the aqueous cleavage of the Si-O bond of Si(OH)3-OSiH3 (a cluster model of SiO2) by H3PO4, 6 further explicit waters, etchant at 1 mol/L, associative path
functional: PBE0-D3(BJ)/SMD//B3LYP-D4
remark: this method missed its lab check
free energy of activation ΔG<sub>act</sub> (25 °C, max. rise from reactants or any prior minimum): 72.2 kJ/mol
log10 of the reaction rate per bond in 1/s from the Eyring equation at 25 °C with 1 M etchant: 0.1

Si-Ge hydrolysis step in acidic wet etching of SiGe (modeled by the SiH(GeH<sub>3</sub>)<sub>2</sub>-GeH<sub>3</sub> cluster) with aqueous H<sub>3</sub>O⁺, 3 further explicit waters, etchant at 1 mol/L, direct path with no adduct
functional: PBE0-D3(BJ)/SMD//B3LYP-D4
remark: this method missed its lab check; probably too high, as the hydronium must stay beside the bond; ωB97M-V's barriers for Ge and SiGe are far above those from measured etch rates
free energy of activation ΔG<sub>act</sub> (25 °C, max. rise from reactants or any prior minimum): 170.7 kJ/mol
log10 of the reaction rate per bond in 1/s from the Eyring equation at 25 °C with 1 M etchant: -17.1

the aqueous oxidation of the Si-Ge bond of Si(OH)3-Ge(GeH3)3 (a cluster model of SiGe) by H2O2, 3 further explicit waters, etchant at 1 mol/L, multistep oxidation
functional: LC-ωPBE-D3(BJ)/SMD//B3LYP-D4
remark: this method missed its lab check; ωB97M-V's barriers for Ge and SiGe are far above those from measured etch rates
free energy of activation ΔG<sub>act</sub> (25 °C, max. rise from reactants or any prior minimum): 103.9 kJ/mol
log10 of the reaction rate per bond in 1/s from the Eyring equation at 25 °C with 1 M etchant: -5.4

the aqueous cleavage of the Si-O bond of Si(OSiH3)2(O⁻)-OSiH3 (a cluster model of SiO2 in an alkali) by water (helped by H3PO4), 3 further explicit waters, etchant at 1 mol/L, associative path
functional: r2SCAN-D4/SMD//B3LYP-D4
remark: this method missed its lab check
free energy of activation ΔG<sub>act</sub> (25 °C, max. rise from reactants or any prior minimum): 54.3 kJ/mol
log10 of the reaction rate per bond in 1/s from the Eyring equation at 25 °C with 1 M etchant: 3.3